Calculated properties

the aqueous oxidation of the Ge-Si bond of Ge(OSiH3)(SiH3)2-SiH3 (a cluster model of SiGe under its native oxide) by HO2⁻ (3 further explicit waters, etchant at 1 mol/L, an alternative to the lowest path found, multistep oxidation) was studied in PBE0-D3(BJ)/SMD//B3LYP-D4 (remark: this method missed its lab check; the vibrations don't confirm a saddle; ωB97M-V's barriers for Ge and SiGe are far above those from measured etch rates), where its overall free-energy barrier ΔG‡ (25 °C, largest climb from the reactants or any earlier minimum) equals 32.6 kJ/mol. Within ωB97M-V/C-PCM//B3LYP-D4, the aqueous cleavage of the Si-O bond of Si(CH2SiH3)(OH)2-OSiH3 (a cluster model of a low-k film or a silane's monolayer) by acid hydrolysis with H3O⁺ (extra explicit waters: 3, etchant: 1 M, mechanism: associative) (remark: this method missed its lab check; probably too high, as the hydronium must stay beside the bond) is found to have an overall free-energy barrier ΔG‡ (25 °C, largest climb from the reactants or any earlier minimum) of 99.6 kJ/mol and a log10 of the Eyring rate constant per bond (s⁻¹) at 25 °C and 1 M etchant of -4.7.